Calculated properties

Compound, Symmetry, Theory, Average volume per atom [A^3/atom]
Y2In2SeS5, Cm, rev-vdW-DF2, 25.9
Cr1 Rh3, "P6_3/mmc, hexagonal", DFT-PBEsol, 12.9